Calculated properties

When Te$_{\mathrm{S}}$ (site 3 of 3) in rubidium thallium sulfide (RbTlS$_{5}$) [Cm] (site fraction 1/20) is calculated with DFT (r2SCAN), the calculated maximum bandgap in the neighbourhood of the Fermi energy is 1.538 eV and the calculated E$_{LUMO}$ − E$_{HOMO}$ is 1.538 eV. We ran DFT (PBEsol) on a (101)-oriented intermetallic Ba$_{4}$Sr$_{4}$Ca$_{5}$ surface [I4/m] (t$_{film}$ = 11.0 Å) and found that its calculated band-gap energy is 0.0 eV. When a (110)-oriented CsCl-type CoSc surface (t$_{film}$ = 6.5 Å) is calculated with hybrid DFT (HSE06) (remark: doubtful), the WF is 3.9 eV. When NiAuSn6 [R-3] is calculated with r²SCAN+rVV10 (remark: doubtful: it includes the strain energy of another functional's geometry), the ΔE$_{f}$ is 0.0 eV per atom. We ran PET-OMat-S (machine-learned potential) on intermetallic FeIrGa [P-62m] and found that its C44 is 41.17 GPa, its ν$_{H}$ is 0.354, its longitudinal sound speed in the polycrystalline material is 4.298 km s⁻¹, its v$_{t}$ (polycrystal) is 2.041 km s⁻¹ and its Debye temperature (elastic) is 282.3 K. We ran hybrid DFT (HSE06) on neutral v$_{\mathrm{Zr}}$ (13-fold site) in In$_{2}$MgPdPt$_{2}$Zr$_{3}$ [Cm] (periodic cell with 27 atoms) and found that its electronic density of states near the Fermi level (within about 0.4 eV) is 0.471 states/eV per atom. We ran DFT (r2SCAN) on Zn$_{\mathrm{Nb}}$ in fergusonite yttrium niobate [C2/c] (site fraction 1/4) and found that its total spin moment per cell is 3 μB and its maximum atom-resolved spin moment is 0.803 μB. When a (010)-oriented BiSbSe$_{5}$Sn$_{2}$ surface [Cm] (t$_{film}$ = 5.8 Å) is calculated with DFT (PBEsol), the valence band maximum below the vacuum level is 4.5 eV.